First-principles data

With r2SCAN, we obtain for O on P's site next to O on P's site in zinc-blende GaP (F-43m) (charge +2, C2v symmetry, atom: one of the defect's two O, with 3 Ga as neighbours) a maximum eigenvalue of the atom's 3×3 on-site Hessian block (all other atoms frozen) of 10.3 eV/Å², an intermediate principal value of the onsite force-constant tensor Φii (all other atoms clamped) of 9.13 eV/Å² and an on-site IFC (softest axis, other atoms fixed) of 4.29 eV/Å². Calculations on the point defect O_As in zinc-blende gallium monoarsenide (F-43m) (charge +1, C3v symmetry, atom: the defect's O, with 3 Ga as neighbours) with r2SCAN yield a maximum eigenvalue of the atom's 3×3 on-site Hessian block (all other atoms frozen) of 8.54 eV/Å², an intermediate principal value of the onsite force-constant tensor Φii (all other atoms clamped) of 8.52 eV/Å² and an on-site IFC (softest axis, other atoms fixed) of 3.71 eV/Å². With r2SCAN, we obtain for the N_O–Y_Hf complex in hafnium zirconate (Pc) (polar orthorhombic phase, Hf and Zr in alternate (001) planes, charge +3, at a 3-fold site of O, C1 symmetry, atom: the defect's N, with 2 O, 2 Zr and 1 Y as neighbours) a maximum eigenvalue of the atom's 3×3 on-site Hessian block (all other atoms frozen) of 41.4 eV/Å², an intermediate principal value of the onsite force-constant tensor Φii (all other atoms clamped) of 32.6 eV/Å² and an on-site IFC (softest axis, other atoms fixed) of 9.80 eV/Å². Calculations on the Si_Al–V_Al complex in alpha-aluminum(III) oxide (charge +1, C3 symmetry, atom: the defect's Si, with 6 O as neighbours) with r2SCAN (remark: the ground state's spin is unsure) yield a maximum eigenvalue of the atom's 3×3 on-site Hessian block (all other atoms frozen) of 26.1 eV/Å², an intermediate principal value of the onsite force-constant tensor Φii (all other atoms clamped) of 24.9 eV/Å² and an on-site IFC (softest axis, other atoms fixed) of 21.8 eV/Å². Calculations on Al on Ga's site in β-Ga2O3 (C2/m) (charge 0, at a 6-fold site of Ga, Cs symmetry, atom: the defect's Al, with 6 O as neighbours) with r2SCAN yield a maximum eigenvalue of the atom's 3×3 on-site Hessian block (all other atoms frozen) of 19.0 eV/Å², an intermediate principal value of the onsite force-constant tensor Φii (all other atoms clamped) of 18.6 eV/Å² and an on-site IFC (softest axis, other atoms fixed) of 14.9 eV/Å². Calculations on the As_Si–O_C complex in 4H-carborundum (P63mc) (4H polytype, charge +1, Cs symmetry, atom: the defect's O, with 3 Si as neighbours) with r2SCAN yield a maximum eigenvalue of the atom's 3×3 on-site Hessian block (all other atoms frozen) of 17.4 eV/Å², an intermediate principal value of the onsite force-constant tensor Φii (all other atoms clamped) of 16.1 eV/Å² and an on-site IFC (softest axis, other atoms fixed) of 11.9 eV/Å². With r2SCAN, we obtain for the Al_Y–N_O complex in bixbyite yttrium sesquioxide (charge -1, C1 symmetry, atom: the defect's Al, with 3 O and 1 N as neighbours) a maximum eigenvalue of the atom's 3×3 on-site Hessian block (all other atoms frozen) of 17.9 eV/Å², an intermediate principal value of the onsite force-constant tensor Φii (all other atoms clamped) of 15.3 eV/Å² and an on-site IFC (softest axis, other atoms fixed) of 13.5 eV/Å². Calculations on the point defect S_O in monoclinic zirconium(IV) oxide (charge +2, at a 3-fold site of O, C1 symmetry, atom: the defect's S, with 1 O and 3 Zr as neighbours) with r2SCAN yield a maximum eigenvalue of the atom's 3×3 on-site Hessian block (all other atoms frozen) of 25.7 eV/Å², an intermediate principal value of the onsite force-constant tensor Φii (all other atoms clamped) of 14.5 eV/Å² and an on-site IFC (softest axis, other atoms fixed) of 9.36 eV/Å². With r2SCAN, we obtain for the N_Ge–N_Ge complex in germanium-I (at the measured lattice, charge 0, D3d symmetry, atom: one of the defect's two N, with 3 Ge as neighbours) (remark: a nearby empty level may soften the modes too much; the cell may be too small) a maximum eigenvalue of the atom's 3×3 on-site Hessian block (all other atoms frozen) of 15.2 eV/Å², an intermediate principal value of the onsite force-constant tensor Φii (all other atoms clamped) of 15.1 eV/Å² and an on-site IFC (softest axis, other atoms fixed) of 3.24 eV/Å². Calculations on the C_B–V_N complex in h-boron nitride (P63/mmc) (at the measured lattice, charge +1, Cs symmetry, atom: the defect's C, with 2 N as neighbours) with r2SCAN yield a maximum eigenvalue of the atom's 3×3 on-site Hessian block (all other atoms frozen) of 62.9 eV/Å², an intermediate principal value of the onsite force-constant tensor Φii (all other atoms clamped) of 32.4 eV/Å² and an on-site IFC (softest axis, other atoms fixed) of 4.74 eV/Å². With r2SCAN, we obtain for the Si_La–Y_La complex in hexagonal lanthanum sesquioxide (P-3m1) (charge +1, C1 but nearly Cs symmetry, atom: the defect's Si, with 4 O as neighbours) a maximum eigenvalue of the atom's 3×3 on-site Hessian block (all other atoms frozen) of 44.3 eV/Å², an intermediate principal value of the onsite force-constant tensor Φii (all other atoms clamped) of 40.7 eV/Å² and an on-site IFC (softest axis, other atoms fixed) of 34.5 eV/Å². Calculations on the Ca_Al–Si_Al complex in wurtzite aluminium nitride (P63mc) (charge 0, C1 symmetry, atom: the defect's Si, with 4 N as neighbours) with r2SCAN yield a maximum eigenvalue of the atom's 3×3 on-site Hessian block (all other atoms frozen) of 37.6 eV/Å², an intermediate principal value of the onsite force-constant tensor Φii (all other atoms clamped) of 30.6 eV/Å² and an on-site IFC (softest axis, other atoms fixed) of 28.1 eV/Å².